DFT results

Calculations on AuZn2Sn4 (R-3m) with r2SCAN yield a hyperbolic window width of 0.00 eV and an average interband dielectric loss factor ε″ over the 800–2500 nm band of 98.

Calculations on SrScHfPt2 (I-4m2) with r2SCAN yield a bare Drude plasma energy of 2.90 eV, a lowest bare plasma energy over all polarisations of 2.83 eV, a ħω of the lowest plasmon of 12.19 eV, a solar absorptivity of the opaque material of 51 %, a luminous transmittance of a 10 nm thick film of 32 % and a hyperbolic window width of 0.00 eV.

Calculations on TlIr2F11 (Ibam) with r2SCAN yield an atomic volume of 17.8 Å³ per atom.

With r2SCAN, we obtain for Ba3BiSb2O9 (P-3m1) a Sb–O nearest-neighbor distance of 2.00 angstrom, a Bi–O nearest-neighbor distance of 2.30 angstrom and a Ba–O nearest-neighbor distance of 2.98 angstrom.

Calculations on La6CoSn2 (Fm-3m) with r2SCAN yield a plasma energy ħω_p of 2.56 eV, a √⟨v_F²⟩ of 3.75 ×10⁵ m/s and a product of electrical resistivity ρ and carrier mean free path λ of 30.2 ×10⁻¹⁶ Ω m².

Calculations on LiYb2F7 (Cmm2) with r2SCAN yield an average partial charge on lithium by Bader partitioning of 0.93 e, an average partial charge on ytterbium by Bader partitioning of 2.36 e and an average partial charge on fluorine by Bader partitioning of -0.81 e.

Calculations on Mg2Ru2SnGe (P4mm) with r2SCAN yield a real part of the dielectric function at 633 nm of -0.77 and an ε_2 at 633 nm of 19.

With r2SCAN, we obtain for Dy6IrO12 (R-3) an in-plane electron effective mass m*_ab of 20 mₑ and an electron effective mass along c of 30 mₑ.

Calculations on Sr2Rh2Sb (C2/c) with r2SCAN yield a hyperbolic window width of 0.00 eV and an average interband dielectric loss factor ε″ over the 800–2500 nm band of 29.

Calculations on Cs5RbZnCoO5 (Cm) with r²SCAN+U+rVV10 yield a net magnetization of 0.23 μ_B/atom.

With r2SCAN, we obtain for Ca3Pd2Ge3 (Cmcm) a volume-normalized absorption cross section of a small nanosphere in water (400–700 nm) of 21 μm²/μm³ and a volume-normalized absorption cross section of a small nanosphere in water (700–1350 nm) of 9.4 μm²/μm³.

Calculations on La2Ir4Sb3As (P-4m2) with r2SCAN yield an average partial charge on lanthanum by Bader partitioning of 1.61 e, an average partial charge on iridium by Bader partitioning of -1.03 e, an average partial charge on antimony by Bader partitioning of 0.34 e and an average partial charge on arsenic by Bader partitioning of -0.11 e.